Relaxed structures from a DFT study of Si on Al's site next to a vacancy of Al in AlN (P63mc)

They can include metastable forms, forms that only their symmetry keeps from distorting, and reference structures, such as a clean host or a free molecule. Many lattices were held, and may come from another functional. Learned potentials proposed many of the starting structures, and made any amorphous part.

A supercell with the defect (78 Al, 80 N and 1 Si atoms, net moment 2 μB), relaxed in HSE06:
159
Lattice="-12.4285 0 0 6.2142 -5.3817 9.9579 -1.5536 13.4542 0" pbc="T T T"
Al -12.445 1.778 0.003
Al -9.352 1.769 0.04
Al -6.166 1.813 0.04
Al -3.104 1.806 0.001
Al -10.88 4.479 0.001
Al -7.775 4.471 0.003
Al -4.652 4.493 -0.001
Al -9.334 7.18 0.001
Al -6.218 7.165 0.003
Al -7.787 9.826 0.035
Al -10.9 9.9 0
Al -4.667 9.868 0.004
Al -1.539 9.865 0.001
Al -6.176 12.59 0.038
Al -3.115 12.577 0.014
N -10.887 -0.896 1.787
N -4.644 -0.89 1.917
N -1.554 -0.893 1.905
N -9.327 1.791 1.913
N -6.199 1.807 1.918
N -3.106 1.795 1.902
N 0 1.787 1.897
N -10.875 4.48 1.9
N -7.77 4.481 1.902
N -4.657 4.487 1.898
N -1.551 4.48 1.898
N -9.324 7.178 1.901
N -6.215 7.172 1.902
N -3.104 7.177 1.895
N -0.002 7.169 1.902
N -10.877 9.864 1.898
N -7.767 9.861 1.913
N -4.66 9.867 1.904
N -1.554 9.87 1.897
N -7.74 -0.881 2.067
Al -10.829 11.674 2.432
Al -10.874 0.896 2.484
Al -7.754 0.88 2.493
Al -4.659 0.899 2.511
Al -1.558 0.9 2.499
Al -9.321 3.587 2.498
Al -6.212 3.596 2.502
Al -3.108 3.589 2.491
Al 0.002 3.586 2.488
Al -10.875 6.277 2.488
Al -7.773 6.278 2.487
Al -4.658 6.279 2.485
Al -1.554 6.276 2.488
Al -9.327 8.975 2.495
Al -6.216 8.968 2.492
Al -3.107 8.968 2.487
Al 0.006 8.969 2.48
Al -7.777 11.674 2.49
Al -4.659 11.659 2.502
Al -1.559 11.657 2.476
N -9.349 -1.796 4.369
N -6.187 -1.81 4.413
N -3.098 -1.795 4.398
N 0.006 -1.785 4.37
N -7.765 0.93 4.411
N -4.658 0.899 4.405
N -1.554 0.898 4.395
N 1.552 0.886 4.378
N -9.324 3.593 4.398
N -6.212 3.599 4.4
N -3.109 3.587 4.389
N 0.002 3.583 4.386
N -7.773 6.277 4.387
N -4.658 6.278 4.381
N -1.557 6.276 4.391
N 1.554 6.277 4.389
N -9.322 8.97 4.397
N -6.212 8.965 4.387
N -3.107 8.968 4.392
N -0.001 8.967 4.378
Al -7.767 -0.895 4.91
Al -4.656 -0.9 4.989
Al -1.549 -0.898 4.981
Al 1.558 -0.902 4.985
Al -9.32 1.796 4.981
Al -6.213 1.803 4.99
Al -3.108 1.796 4.989
Al 0.001 1.79 4.98
Al -7.768 4.488 4.988
Al -4.658 4.491 4.989
Al -1.554 4.477 4.971
Al 1.551 4.486 4.982
Al -9.322 7.175 4.98
Al -6.214 7.171 4.964
Al -3.114 7.17 4.979
Al 0.002 7.178 4.966
Al -7.763 9.863 4.983
Al -4.665 9.864 4.974
Al -1.547 9.87 4.961
Al 1.548 9.874 4.965
N -6.22 7.177 6.849
N -6.209 -3.599 6.894
N -3.118 -3.598 6.877
N 0.005 -3.586 6.858
N 3.106 -3.587 6.873
N -7.768 -0.901 6.851
N -4.655 -0.898 6.889
N -1.553 -0.905 6.884
N 1.551 -0.896 6.881
N -6.21 1.798 6.888
N -3.105 1.795 6.888
N -0.001 1.79 6.88
N 3.101 1.798 6.884
N -7.767 4.494 6.897
N -4.657 4.491 6.884
N -1.555 4.477 6.864
N 1.548 4.486 6.884
N -9.319 7.171 6.888
N -3.119 7.167 6.89
N 0.002 7.181 6.863
Al -1.56 6.279 7.422
Al -6.215 8.945 7.449
Al -3.104 8.958 7.424
Al -6.218 -1.794 7.451
Al -3.109 -1.805 7.471
Al 0.002 -1.799 7.472
Al 3.114 -1.79 7.454
Al -7.767 0.89 7.451
Al -4.661 0.897 7.472
Al -1.555 0.893 7.472
Al 1.553 0.898 7.471
Al -6.208 3.591 7.483
Al -3.111 3.594 7.47
Al -0.007 3.587 7.47
Al 3.105 3.592 7.471
Al -7.754 6.291 7.462
Al -4.684 6.286 7.516
Al 1.548 6.281 7.468
Al 0 8.971 7.46
Al 3.101 8.969 7.462
N -1.54 -4.255 9.295
N -4.921 6.241 9.346
N -1.338 6.162 9.293
N -4.674 -4.604 9.398
N 1.563 -4.478 9.367
N 4.653 -4.482 9.366
N -6.209 -1.817 9.364
N -3.124 -1.823 9.374
N 0.008 -1.785 9.371
N 3.11 -1.791 9.361
N -4.663 0.888 9.372
N -1.564 0.89 9.373
N 1.556 0.903 9.37
N 4.658 0.885 9.36
N -6.227 3.562 9.378
N -3.127 3.601 9.37
N -0.004 3.577 9.373
N 3.111 3.605 9.372
N -7.73 6.343 9.407
N 1.571 6.283 9.371
Al 4.664 -0.904 9.953
Al -6.22 1.782 9.957
Al 3.114 1.799 9.951
Si -6.212 7.14 9.951
